Calculated properties

r2SCAN+rVV10//rev-vdW-DF2 run on CHCCH(CH)O* on Rh(100) (remark: the same calculation in rev-vdW-DF2 missed its lab check) finished: formation energy (against CH4(g), H2O(g) and H2(g)) = 4.74 eV
RPBE//rev-vdW-DF2 run on AlH(MeCp) adsorbed on Al-terminated D023-ZrAl3(110) (remark: the same calculation in rev-vdW-DF2 missed its lab check) finished: formation energy (against Al(s), CH4(g) and H2(g)) = 6.66 eV
r2SCAN+rVV10//rev-vdW-DF2 run on atomic C adsorbed on Al/Co-terminated CoAl(110) precovered with 6.6 Al(CH3) per nm², 0.91 nm² cell (remark: the same calculation in rev-vdW-DF2 missed its lab check on clean surfaces; the slab's lower magnetic state isn't used) finished: formation energy (against CH4(g) and H2(g)) = 2.04 eV, change in adsorption energy from the clean surface (positive if weaker) = 0.54 eV
DD-PBE0 run on one added water molecule (whole or as two hydroxyls) in amorphous In-Ga-Zn oxide (In:Ga:Zn = 1:4:1), at a site beside a void where it rests at charge 0 as two hydroxyls, with O bonded to Zn at 2.01 Å, Zn at 2.08 Å, In at 2.17 Å, and O bonded to Ga at 1.98 Å, Ga at 1.98 Å, Fermi level at the conduction band minimum, against water vapour (remark: a learned potential made the glass; not checked against measurements, and a related check on crystals missed; without dispersion; one site in one model) finished: formation energy (charge 0) = -0.18 eV
r2SCAN+rVV10//rev-vdW-DF2 run on NH2NH adsorbed on Ru(10-15) precovered with 2,3-dimethylbutadiene at 1.2 molecules per nm², 1.69 nm² cell, dmbd: 2,3-dimethylbutadiene (remark: the same calculation in rev-vdW-DF2 missed its lab check on clean surfaces) finished: formation energy (against NH3(g) and H2(g)) = 0.16 eV
HSE06 run on V_Al near the Al2O3/Al0.25Ga0.75N(0001) interface, 4.1 Å into the Al0.25Ga0.75N from interface 2, the N face, (000-1), of Al0.25Ga0.75N against Al2O3, at a site bonded to 4 N, Fermi level at the VBM of Al0.25Ga0.75N, against fcc Al (remark: one site in one model; a hybrid's energy for a metal is a doubtful reference; not checked against measurements) finished: formation energy (charge 0) = 9.67 eV, formation energy (charge -1) = 11.16 eV, formation energy (charge -2) = 13.15 eV, formation energy (charge -3) = 15.57 eV
HISS run on interstitial H near the interface of Al2O3 on Si(001), 0.2 Å into the amorphous Al2O3 from interface 1, the upper (001) face of Si against Al2O3, bonded to 1 O at charge +1, bonded to 1 Si at charge -1, Fermi level at the VBM of Si, against H2 molecules (remark: one site in one model; not checked against measurements) finished: formation energy (charge -1) = 1.43 eV
RPBE//rev-vdW-DF2 run on CH3CHOH on Mo(110) precovered with 1.7 ethylbenzene molecules per nm², 1.75 nm² cell, PhEt: ethylbenzene (remark: the same calculation in rev-vdW-DF2 missed its lab check on clean surfaces; the search may have missed a lower arrangement of the layer) finished: formation energy (against CH4(g), H2O(g) and H2(g)) = 2.72 eV
rev-vdW-DF2 run on CH2CH(O)CCH* on Ir(100) (remark: this method missed its lab check) finished: formation energy (against CH4(g), H2O(g) and H2(g)) = 3.47 eV
r²SCAN run on oxygen interstitial (O_i) in the vicinity of the SiO2–4H-SiC(11-20) interface, 3.5 Å into the amorphous SiO2 from interface 1, bonded to 1 O + 1 Si at charge +1, bonded to 2 Si at charge -2, Fermi level at the VBM of 4H-SiC, against O2 molecules (remark: one site in one model; not converged with the cell's size; not checked against measurements) finished: formation energy (charge +1) = 2.99 eV, formation energy (charge 0) = 1.48 eV
RPBE//rev-vdW-DF2 run on SiF adsorbed on the silicon-terminated (112) face of tetragonal WSi2 already covered with 4.8 chlorine atoms per square nanometer, 1.24 nm² cell (remark: the same calculation in rev-vdW-DF2 missed its lab check on clean surfaces) finished: formation energy (against HF(g), SiH4(g) and H2(g)) = -0.83 eV
optB88-vdW//rev-vdW-DF2 run on CH2C(CH2)NC(CH2)N on the Ni/Si-terminated NiSi(010) surface (b < a < c setting) (remark: the same calculation in rev-vdW-DF2 missed its lab check; the surface itself rearranges) finished: formation energy (against CH4(g), NH3(g) and H2(g)) = 4.63 eV
optB88-vdW//rev-vdW-DF2 run on Cp adsorbed on Co/Si-terminated CoSi(100) precovered with 15.4 Si per nm², 1.17 nm² cell (remark: the same calculation in rev-vdW-DF2 missed its lab check on clean surfaces) finished: formation energy (against CH4(g) and H2(g)) = 4.40 eV, change in adsorption energy from the clean surface (positive if weaker) = -0.38 eV
rev-vdW-DF2 run on CH3CH2CHC on the Mo/Si-terminated (110) surface of tetragonal MoSi2 (remark: this method missed its lab check) finished: formation energy (against CH4(g) and H2(g)) = 2.54 eV
RPBE//rev-vdW-DF2 run on SiBr adsorbed on Si-terminated Mo3Si(110) precovered with 17.7 Si per nm², 1.35 nm² cell (remark: the same calculation in rev-vdW-DF2 missed its lab check on clean surfaces; the surface itself rearranges; the search may have missed a lower arrangement of the layer) finished: formation energy (against SiH4(g), HBr(g) and H2(g)) = -1.14 eV, change in adsorption energy from the clean surface (positive if weaker) = 0.01 eV
HISS run on H interstitial near the SiO2–Si(110) interface, 1.3 Å into the amorphous SiO2 from interface 1, bonded to 2 Si at charge +1, bonded to 1 Si at charge -1, Fermi level at the VBM of Si, against H2 molecules (remark: one site in one model; its rebonding leaves an atom further out short of a bond; not checked against measurements) finished: formation energy (charge 0) = 1.45 eV, formation energy (charge -1) = 2.43 eV
r2SCAN+rVV10//rev-vdW-DF2 run on OH on the Al/Cu-terminated η2-CuAl(001) surface, with a the longest and b the shortest cell axis (remark: the same calculation in rev-vdW-DF2 missed its lab check) finished: formation energy (against H2O(g) and H2(g)) = -1.43 eV
optB88-vdW//rev-vdW-DF2 run on atomic Al adsorbed on Al/Ni-terminated NiAl(110) precovered with 5.3 Al(CH3) per nm², 0.94 nm² cell (remark: the same calculation in rev-vdW-DF2 missed its lab check on clean surfaces) finished: formation energy (against Al(s)) = 0.04 eV, change in adsorption energy from the clean surface (positive if weaker) = -0.08 eV
r2SCAN+rVV10//rev-vdW-DF2 run on atomic H on Si-terminated IrSi(011) (b < a < c setting) with 7.6 Si per nm² preadsorbed, 1.57 nm² cell (remark: the same calculation in rev-vdW-DF2 missed its lab check on clean surfaces) finished: formation energy (against H2(g)) = -0.66 eV, change in adsorption energy from the clean surface (positive if weaker) = -0.13 eV
optB88-vdW//rev-vdW-DF2 run on ScBr2* on ScSi(010) (Sc/Si termination, cell with c < a < b) (remark: the same calculation in rev-vdW-DF2 missed its lab check) finished: formation energy (against Sc(s), HBr(g) and H2(g)) = -5.43 eV
HSE06 run on H interstitial near the Si4O5N2–Si(001) interface, 1.3 Å into the Si from interface 1, bonded to 1 N at charge +1, bonded to 1 Si at charge -1, Fermi level at the VBM of Si, against H2 molecules (remark: one site in one model; its rebonding leaves an atom further out short of a bond; not checked against measurements) finished: formation energy (charge 0) = 1.26 eV
r2SCAN+rVV10//rev-vdW-DF2 run on CH3CNCH2 adsorbed on θ-CuAl2(101) (Al/Cu-terminated) (remark: the same calculation in rev-vdW-DF2 missed its lab check) finished: formation energy (against CH4(g), NH3(g) and H2(g)) = 3.46 eV
optB88-vdW//rev-vdW-DF2 run on Hf(HN(CH3)2)(N(CH3)2)2N adsorbed on Hf/N-terminated HfN(100) (remark: the same calculation in rev-vdW-DF2 missed its lab check) finished: formation energy (against Hf(s), CH4(g), NH3(g) and H2(g)) = -0.15 eV